Calculated properties

- Hf3V8W (#156): r²SCAN electronic DOS at the Fermi energy 1.53 per eV per atom
- In4GeSb2Po (#121): r²SCAN+rVV10 electronic DOS at the Fermi energy 0.002 per eV per atom
- La8PSe4S3 (#166): r²SCAN+rVV10 electronic DOS at the Fermi energy 0.48 per eV per atom
- Pd2AuAl3 (#123): r²SCAN electronic DOS at the Fermi energy 0.24 per eV per atom
- CaHfIr2Al (#119): r²SCAN electronic DOS at the Fermi energy 0.45 per eV per atom
- Hf3Mn2Ni (#123): r²SCAN electronic DOS at the Fermi energy 0.49 per eV per atom
- BaNi2In2 (#12): r²SCAN electronic DOS at the Fermi energy 0.61 per eV per atom
- V3WIr4 (#65): r²SCAN electronic DOS at the Fermi energy 0.74 per eV per atom
- Ti2Te3 (#12): r²SCAN electronic DOS at the Fermi energy 0.48 per eV per atom
- YPt2Si (#62): r²SCAN electronic DOS at the Fermi energy 0.37 per eV per atom
- ZrCo4Rh (F-43m): r²SCAN electronic DOS at the Fermi energy 0.62 per eV per atom
- La2CoPd3As4 (P-4m2): r²SCAN electronic DOS at the Fermi energy 0.26 per eV per atom
- SrLa2Ir9 (#166): r²SCAN electronic DOS at the Fermi energy 0.77 per eV per atom
- La6NTe5 (C2/m): r²SCAN+rVV10 electronic DOS at the Fermi energy 0.65 per eV per atom
- LaIrSn5 (#123): r²SCAN electronic DOS at the Fermi energy 0.51 per eV per atom
- LaCe3Pr2N6 (#12): r²SCAN electronic DOS at the Fermi energy 0.53 per eV per atom
- Ag2Zn5Al (#55): r²SCAN electronic DOS at the Fermi energy 0.28 per eV per atom
- TiNbSnC (#164): r²SCAN electronic DOS at the Fermi energy 0.45 per eV per atom
- Ta5Nb6Rh (Cmmm): r²SCAN electronic DOS at the Fermi energy 1.01 per eV per atom
- ScMg3Ag4 (#123): r²SCAN electronic DOS at the Fermi energy 0.43 per eV per atom
- Y2Sc3S7 (#12): r²SCAN electronic DOS at the Fermi energy 0.12 per eV per atom
- Ti2As (#62): r²SCAN electronic DOS at the Fermi energy 0.78 per eV per atom
- Sc2RuSn (P4/mmm): r²SCAN electronic DOS at the Fermi energy 0.28 per eV per atom
- VCo4Al5 (P4/mmm): r²SCAN electronic DOS at the Fermi energy 0.19 per eV per atom
- Nb2RhIr5 (Pbam): r²SCAN electronic DOS at the Fermi energy 0.33 per eV per atom
- K2URuO6 (#225): r²SCAN electronic DOS at the Fermi energy 0.24 per eV per atom
- Hf6MoPd (#139): r²SCAN electronic DOS at the Fermi energy 1.12 per eV per atom
- Ba2Pt3Zn (#25): r²SCAN electronic DOS at the Fermi energy 0.40 per eV per atom
- La4MgZn2Al (#166): r²SCAN electronic DOS at the Fermi energy 1.08 per eV per atom
- Ag4PdF5 (#87): r²SCAN electronic DOS at the Fermi energy 0.12 per eV per atom
- Ca5Au10Cd2 (#64): r²SCAN electronic DOS at the Fermi energy 0.23 per eV per atom
- Pd7GeAs2 (#139): r²SCAN electronic DOS at the Fermi energy 0.33 per eV per atom